DFT results

With LAK, we obtain for tetragonal HfPdZnSi2 (#119) an electronic DOS in a window of about ±0.2 eV centered on the Fermi energy of 0.220 states/eV per atom.

Calculations on CaCuGe (P63/mmc) with HISS (remark: doubtful: it relaxed to a cell whose proportions differ from the given one's by over 8%) yield an electronic DOS in a window of about ±0.2 eV centered on the Fermi energy of 0.654 states/eV per atom.

Calculations on tetragonal Pt5Mg (#123) (at the lattice parameters of Pt5Ag) with OFR2 yield an electronic DOS in a window of about ±0.2 eV centered on the Fermi energy of 1.213 states/eV per atom.

Calculations on cubic Au3SbSe4 (#215) with HSE yield an electronic DOS in a window of about ±0.2 eV centered on the Fermi energy of 0.638 states/eV per atom.

Calculations on rhombohedral BaPdCuGa (#160) ((0001) biaxial strain, ε = -3%) with TM yield an electronic DOS in a window of about ±0.2 eV centered on the Fermi energy of 0.632 states/eV per atom, a mean Fermi velocity ⟨v_F⟩ of 5.035 10⁵ m/s and a direction-averaged in-plane stress σ_ip (positive for tension) of -4.835 GPa.

With SCAN+rVV10, we obtain for orthorhombic TaPd2 (#71) (ε_biax = -2.25% in the (100) plane, all other strains zero) an electronic DOS in a window of about ±0.2 eV centered on the Fermi energy of 0.516 states/eV per atom, a mean Fermi velocity ⟨v_F⟩ of 5.634 10⁵ m/s, an energy difference ΔE with respect to the unstrained lattice of 28.66 meV atom⁻¹ and a direction-averaged in-plane stress σ_ip (positive for tension) of -14.12 GPa.

Calculations on cubic WRu2Zn (#225) (under 2.5 GPa) with r²SCAN yield an electronic DOS in a window of about ±0.2 eV centered on the Fermi energy of 0.119 states/eV per atom.

Calculations on hexagonal Hf4N2AsSb (#187) with r²SCAN yield an electronic DOS in a window of about ±0.2 eV centered on the Fermi energy of 0.295 states/eV per atom.